Calculated properties

BLYP predicts that Co4WV3Ge4 (Pm) (remark: doubtful: it includes the strain energy of another functional's geometry) has a formation energy referenced to the Pnma phases of VCoGe and WCoGe of -1.861 meV/atom.